Simulation summary

Compound	System	measured	Method	Calculated smallest direct gap [eV]
anatase (titanium(IV) oxide)	uniaxial [110] strain of -1%	unstrained TiO2 (anatase, I41/amd): smallest direct gap 3.5 eV	HSEsol	3.879